Simulation summary

* MgNi3B2 (P6422): r²SCAN, with faces that a learned potential relaxed and DFT didn't E_form of a 5 nm particle from MLFF-relaxed slabs not re-relaxed in DFT -0.209 eV atom⁻¹
* Ga₂HfO₅ (No. 63): r²SCAN, with faces that a learned potential relaxed and DFT didn't E_form of a 5 nm particle from MLFF-relaxed slabs not re-relaxed in DFT -2.517 eV atom⁻¹
* Y₂Mo₃Ge₄ (No. 62): r²SCAN, with faces that a learned potential relaxed and DFT didn't E_form of a 5 nm particle from MLFF-relaxed slabs not re-relaxed in DFT -0.305 eV atom⁻¹
* TaAu₅ (No. 123), face: (0 0 1): r²SCAN, with faces that a learned potential relaxed and DFT didn't E_form of a 5 nm particle from MLFF-relaxed slabs not re-relaxed in DFT 0.194 eV atom⁻¹